DFT-PBEsol gives Sc2Cu2S3Se in C2 a shortest Cu–X distance (X in the first shell) of 2.272 angstrom and a maximum distance from Cu to its first-shell neighbors of 2.444 angstrom. DFT-PBEsol gives CuCo2BiO4 in C2/m a shortest Cu–X distance (X in the first shell) of 2.176 angstrom and a maximum distance from Cu to its first-shell neighbors of 2.176 angstrom. DFT-PBE gives In2Cu2Se3S in C2 a shortest Cu–X distance (X in the first shell) of 2.289 angstrom and a maximum distance from Cu to its first-shell neighbors of 2.460 angstrom. DFT-PBEsol predicts that CuSbS2O8 in Pm has a shortest Cu–X distance (X in the first shell) of 1.954 angstrom and a maximum distance from Cu to its first-shell neighbors of 1.991 angstrom. DFT (r2SCAN) gives Al3CuAg in Cm a shortest Cu–X distance (X in the first shell) of 2.593 angstrom and a maximum distance from Cu to its first-shell neighbors of 2.933 angstrom.